Calculated properties

monoclinic barium cobalt tin oxide (BaCo2Sn2O7) (space group C2/m); r2SCAN+U; shear modulus 81.4 GPa; Young's modulus 209 GPa; Poisson ratio 0.28; density 6.73 g/cm³; hydrostatic bulk modulus 160 GPa; universal anisotropy index 0.02